Q: What does PBEsol on HSE06 geometries give for the O–H complex (O<sub>i</sub>–H<sub>i</sub>) in baddeleyite (ZrO<sub>2</sub>) (charge 0, spin 1/2, about C1 symmetry, nucleus: Zr with 7 O at 2.04 to 2.30 Å, 2.22 Å from the atom with the most spin) (remark: this charge is never the stable one)?
A: The quadrupole coupling eQVzz/h of ⁹¹Zr is -34.6 MHz and the net spin on the atom (in its Voronoi cell) is -0.010 electrons.

Q: What does DD-PBE0 on HSE06 geometries give for F on O's site in HfZrO4 [Pc] (polar orthorhombic phase, Hf and Zr in alternate (001) planes, charge 0, spin 1/2, on the O site with 1 Hf and 2 Zr at a mean 2.11 Å, about C1 symmetry, nucleus: Zr with 6 O at 2.11 to 2.39 Å and 1 F at 2.20 Å, with the most spin) (remark: not checked against measurements)?
A: The quadrupole coupling eQVzz/h of ⁹¹Zr is 24.6 MHz.

Task: estimate the PBEsol on HSE06 geometries result for a Zr monovacancy in zircon-type ZrSiO<sub>4</sub> (charge -3, spin 1/2, about Cs symmetry, nucleus: Zr with 8 O at 2.10 to 2.31 Å, 4.22 Å from the atom with the most spin) (remark: this charge is never the stable one; the state is in doubt).
Answer: quadrupole coupling eQVzz/h of ⁹¹Zr -26.4 MHz and net spin on the atom (in its Voronoi cell) 0.000 electrons

Task: estimate the r2SCAN on HSE06 geometries result for Zr at an interstitial site in diamond cubic Si (charge 0, spin 1, about C3v symmetry, nucleus: Zr with 10 Si at 2.48 to 2.83 Å, part of the defect and with the most spin) (remark: not checked against measurements; the ground state is unsure; not fully relaxed).
Answer: quadrupole coupling eQVzz/h of ⁹¹Zr 8.31 MHz